Calculated properties

| crystal | case | theory | remark | adsorption energy before reaction (negative if bound) [eV] | reaction energy referenced to the separated reactants [eV] |
|---|---|---|---|---|---|
| H-terminated Si(100)-(2×1), one H per dimer atom | etch step (*Si)2(*SiH)SiF + HF(g) → (*Si)(*SiH)SiF2 + *SiH (HF breaking the Si-Si back bond), 1.18 nm² slab cell | ωB97M-V//r²SCAN+rVV10 with a CCSD(T) cluster correction | not checked against measurements | -0.34 | -0.79 |